DFT results

compound	space group	case	method	remark	Ga 2p core-level shift (CLS) referenced to the ideal bulk crystal [eV]	initial-state contribution to the Ga 2p core-level shift relative to the perfect crystal [eV]	final-state relaxation contribution to the Ga 2p BE shift from the perfect-lattice value [eV]
InGaZnO4	P2/m	Mg_Zn–O_i pair, Ga and Zn ordered in rows, charge -2, atom: Ga with 5 O at 1.87 to 1.99 Å, 1.9 Å from the defect	r2SCAN ΔSCF	such values missed their lab check, which had only other elements	-1.01	-0.97	-0.04